With vdW-DF2, we obtain for AgBiSiSe4 [C2] (C2 order) an electron band mass of 1.61 m₀.